First-principles data

Formula & Space group & Case & Functional & Remark & Result & observed \\
\hline
intermetallic RhIn$_6$ & P4/mmm & substitutional Zn on the In site (site 1 of 3), 2.78% Zn-doped & BLYP & - & density of states within about 0.4 eV of the Fermi level 0.428 states/eV per atom & - \\
In$_3$Ga$_3$PAs$_5$ & Pm & neutral In on the Ga site (site 2 of 3), 24-site supercell, all Δμ = 0 relative to the elemental phases & vdW-DF2 & doubtful: it includes the strain energy of another functional's geometry & formation energy 0.8 eV & - \\
ditantalum pentoxide & Cmmm & substitutional Pd on the Ta site, 25% Pd-doped & DD-r²SCANH & doubtful & theoretical widest gap near the Fermi level 1.059 eV; theoretical gap between filled and empty levels 1.059 eV & undoped Ta2O5 (phase not stated): band gap 3.9 eV \\
IrPTe & Pca21 & - & SCAN+rVV10 & - & hole mass (harmonic mean over directions) 0.380 m_e & - \\
titanium copper boride TiCuB & Cmcm & - & MS1 & doubtful: it includes the strain energy of another functional's geometry & formation energy -0.6 eV per atom & - \\
intermetallic NbNi$_2$Al & P4/mmm & (1 1 0) slab, t$_{film}$ = 13.7 Å & MACE-MPA-0 (machine-learned potential) & - & surface energy 1.9 J/m² & - \\
W3Mo3Pt2 & P-4m2 & - & PBEsol & - & volume 15 Å³ per atom & - \\
Hf4FeSi & P4/mcc & (101) surface, 4.1 Å film & GAM & - & work function 3.6 eV & - \\
strontium magnesium gold germanide Sr$_2$MgAu$_4$Ge$_3$ & C222 & substitutional Ga on the Ge site (4-fold site), 1 out of 9 & r²SCAN+D3(BJ) & - & substitution energy -0.1 eV & - \\
Fe4Ni3 & P-1 & neutral Ni vacancy (site 2 of 3), 28-atom cell & PBEsol & - & density of states within about 0.4 eV of the Fermi level 1.043 states/eV per atom; spin polarisation near the Fermi level -23.68 %; net spin moment of the cell 46.71 μB; largest spin moment on one atom 2.570 μB & - \\
lanthanum aluminum silicide La$_2$AlSi$_2$ & P4/mbm & neutral Al vacancy, periodic cell with 30 atoms & r2SCAN & - & density of states within about 0.4 eV of the Fermi level 0.401 states/eV per atom & - \\
cesium rhodium oxide Cs$_4$RhO$_4$ & I4/m & substitutional F on the O site, 1 out of 16 & r2SCAN & not the ground state & largest spin moment on one atom 1.474 μB & - \\
La2Se3 & R-3c & (0001) surface, 9.8 Å film & HSE06 & - & ionization potential 7.4 eV & - \\
ordered Cs$_{0.8}$K$_{0.2}$Au & P4/mmm & - & HSE06 & - & mean electron effective mass 0.27 electron masses & - \\
InAl5P4Sb2 & P3m1 & Se substituting for Sb (next to 1 Al and 3 In), 1 in 6 & MS-B86bl & doubtful: it includes the strain energy of another functional's geometry & substitution energy -0.7 eV & - \\
strontium scandium antimonide SrScSb & P4/nmm & (1 0 0) slab, t$_{film}$ = 4.5 Å & PBEsol & - & ionization potential 2.9 eV & - \\